First-principles data

| Crystal | Symmetry | Method | Result |
|---|---|---|---|
| triclinic C18H28CuF2N4O6 | P-1, No. 2 | r²SCAN+rVV10 | magnetic polarization J 0.022 T |
| hexagonal nickel(IV) oxide | P63mc, No. 186 | HSE06 | theoretical band gap 2.5 eV |
| monoclinic Li4CuWO6 | C2, No. 5 | HSE06 | theoretical direct gap Eg^dir 3.48 eV; theoretical electronic band gap Eg with SOC included 3.40 eV |
| rhombohedral Ti2Mn3Fe | R-3m, No. 166 | r2SCAN | ε2^inter(3 eV) 14; ε2^inter(5 eV) 8.0 |
| cubic copper(I) tetrathiophosphate | P-43m, No. 215 | r2SCAN | interband absorption onset energy 1.18 eV; solar absorptance αs (opaque) 69 %; T_vis of a 10 nm film 56 %; average interband ε₂ between 800 and 2500 nm 1.6 |
| trigonal CdZrBr6 | P-31c, No. 163 | r²SCAN+rVV10 | average Bader charge of Cd 1.09 e; average Bader charge of Zr 2.28 e; average Bader charge of Br -0.56 e |
| orthorhombic K2CdI2Br2 | Ama2, No. 40 | r²SCAN+rVV10 | volume 37 Å³/atom |
| tetragonal Ti4MnIr | P4/mmm, No. 123 | r2SCAN | ε2^inter(0.5 eV) 73; ε2^inter(0.75 eV) 49; ε2^inter(1 eV) 33; ε2^inter(1.25 eV) 28; ε2^inter(1.5 eV) 27; ε2^inter(2 eV) 29 |